DFT results

crystal & symmetry & system & theory & remark & work function [eV] & experimental value \\
\hline
Pd8SbTe2 & - & (100)-oriented slab, about 7 Å thick (on the ordered crystal's own axes), with Se for the outermost Te & WC & - & 4.8 & - \\
(001)-oriented tetragonal V4Al5 surface & I4/mmm, no. 139 & 5.3 Å film & LDA & - & 4.4 & - \\
(001)-oriented cubic NaMoF6 surface & Fm-3m, no. 225 & 8.4 Å film & GGA-PBEsol & doubtful & 5.4 & - \\
SrPd2Sb & Pnma & (100) surface, 11.6 Å film & MS-PBEl & - & 4.0 & - \\
(101)-oriented tetragonal MgSc5Pt4 surface & P4/mmm, no. 123 & 9.8 Å film & r²SCAN & - & 3.8 & - \\
(100)-oriented tetragonal CaNiSiGe2 surface & I4mm, no. 107 & 4.2 Å film & vdW-DF-cx & - & 4.2 & - \\
Zn2SnAs3 & Cc & (010) surface, 6.1 Å film & GGA-PBEsol & - & 5.4 & - \\
TaWMo2 & - & (010)-oriented slab, about 9 Å thick (on the ordered crystal's own axes) & GGA-PBEsol & - & 4.7 & - \\
(100)-oriented tetragonal SrMg2AuGa surface & I4mm, no. 107 & 8.9 Å film & LDA & - & 3.6 & - \\
(101)-oriented tetragonal CaCu4Zn2 surface & I4/mmm, no. 139 & 11.7 Å film & HSE12s & - & 4.3 & - \\
(101)-oriented tetragonal KRh2P2 surface & I4/mmm, no. 139 & 11.1 Å film & vdW-DF3-opt1 & - & 4.5 & - \\
(100)-oriented orthorhombic CoNi5 surface & Cmmm, no. 65 & 10.4 Å film & r²SCAN+rVV10 & - & 4.9 & - \\
CeRh2Sn2 & P4/nmm & (100) surface, 4.4 Å film & GGA-PBEsol & - & 3.9 & - \\
(010)-oriented orthorhombic Nb3B4 surface & Immm, no. 71 & 8.2 Å film & r²SCAN+rVV10 & - & 4.5 & Nb3B4 (Immm): work function 3.89 eV (298 K) \\
La2SbTe3 & P4/nmm & (100) surface, 4.4 Å film & LDA & - & 5.3 & - \\
TiAs & P213 & (001) surface, 7.5 Å film & r²SCAN+SOC & - & 4.0 & - \\